Simulation summary

harmonic transition-state theory on RPBE//rev-vdW-DF2 predicts that the elementary step CH2C(O)CHCHC(CC)CC* + * → CH2C(O)CHCC(CC)CC* + H* on Ru(10-11) has a log10 kf(200 °C) in s⁻¹ of 4.6, a log10 kf(300 °C) in s⁻¹ of 6.2, a log10 kf(400 °C) in s⁻¹ of 7.3 and a log10 of the reverse rate constant in s⁻¹ at 300 °C, per site at unit coverages of 7.0.
harmonic transition-state theory on r²SCAN+rVV10//rev-vdW-DF2 gives Al(CH3CH(CH2)CH3)2F* dissociation to Al(CH3CH(CH2)CH3)F* + CH3CH(CH2)CH3* on the Al/Co termination of CoAl(110) (remark: the same calculation in rev-vdW-DF2 missed its lab check on barriers; an earlier saddle may be higher; no saddle was found on the path; the slab's lower magnetic state isn't used) a log10 kf(200 °C) in s⁻¹ of 13.0, a log10 kf(300 °C) in s⁻¹ of 13.1, a log10 kf(400 °C) in s⁻¹ of 13.1, a log10 of the reverse rate constant in s⁻¹ at 300 °C, per site at unit coverages of 8.3 and a common logarithm of the reaction probability per molecule striking the surface from the gas at 300 °C of 0.0.
harmonic transition-state theory on r²SCAN+rVV10//rev-vdW-DF2 gives the adsorbed-state dissociation Cu(CH3N(CH3)CH2CH(CH2)O)* → Cu* + CH3N(CH3)CH2CH(CH2)O* on θ-CuAl2(001) terminated by Al (remark: the same calculation in rev-vdW-DF2 missed its lab check on barriers) a log10 kf(200 °C) in s⁻¹ of 7.0, a log10 kf(300 °C) in s⁻¹ of 8.0 and a log10 kf(400 °C) in s⁻¹ of 8.7.
harmonic transition-state theory on rev-vdW-DF2 gives the reaction Ir(MeCp)(chd)* → Ir(cyclo[CH2CHCHCHCHCH])(MeCp)* + H* on Ir(111) precovered with 3.7 NH per nm² (1.61 nm² cell, chd: 1,3-cyclohexadiene) (remark: this method missed its lab check on clean surfaces' barriers; the barrier may be too high, as the path starts above the reactants' lowest state; the layer rearranges into a higher form than its reference, and a lower one may exist; the search may have missed a lower arrangement of the layer; may be too fast, as any rise to the separated fragments isn't counted) a log10 kf(200 °C) in s⁻¹ of 0.6, a log10 kf(300 °C) in s⁻¹ of 2.7, a log10 kf(400 °C) in s⁻¹ of 4.2 and a base-10 logarithm of the reaction probability per incident gas molecule at 300 °C, if not blocked by the layer of -7.3.
harmonic transition-state theory on r²SCAN+rVV10//rev-vdW-DF2 gives the step from cyclo[C(CHCH)CCHCHCH]* and O* (initial state) to cyclo[C(CHC)CCHCHCH]* and OH* (final state) on the Rh(211) facet (remark: the same calculation in rev-vdW-DF2 missed its lab check on barriers; the slab's lower magnetic state isn't used) a log10(kf/s⁻¹) at 200 °C, per site at unit coverages of 3.6, a log10(kf/s⁻¹) at 300 °C, per site at unit coverages of 5.2, a log10(kf/s⁻¹) at 400 °C, per site at unit coverages of 6.4 and a log10 of the reverse rate constant in s⁻¹ at 300 °C, per site at unit coverages of 2.7.
harmonic transition-state theory on r²SCAN+rVV10//rev-vdW-DF2 gives the reaction Ti(C6H6)* → Ti* + C6H6* on Si-terminated C49-TiSi2(021) (axes a < c < b) (remark: the same calculation in rev-vdW-DF2 missed its lab check on barriers; only an estimate, as no saddle converged) a log10 kf(200 °C) in s⁻¹ of -10.6, a log10 kf(300 °C) in s⁻¹ of -6.3, a log10 kf(400 °C) in s⁻¹ of -3.3 and a log10 of the reverse rate constant in s⁻¹ at 300 °C, per site at unit coverages of 8.4.
harmonic transition-state theory on RPBE//rev-vdW-DF2 predicts that the reaction CH3C(O)CHC(C)O* → CH3C(O)CHCC* + O* on Si-terminated CoSi2(111) (remark: the surface itself rearranges) has a log10 kf(200 °C) in s⁻¹ of 3.8, a log10 kf(300 °C) in s⁻¹ of 5.4, a log10 kf(400 °C) in s⁻¹ of 6.5 and a log10 of the reverse rate constant in s⁻¹ at 300 °C, per site at unit coverages of 7.6.
harmonic transition-state theory on optB88-vdW//rev-vdW-DF2 predicts that the reaction TaNI* + H* → TaN* + HI* on N-terminated ε-TaN(10-11) (remark: the same calculation in rev-vdW-DF2 missed its lab check on barriers; only an estimate, as no saddle converged) has a log10(kf/s⁻¹) at 200 °C, per site at unit coverages of -16.6, a log10(kf/s⁻¹) at 300 °C, per site at unit coverages of -11.6, a log10(kf/s⁻¹) at 400 °C, per site at unit coverages of -8.0 and a log10 of the reverse rate constant in s⁻¹ at 300 °C, per site at unit coverages of 8.7.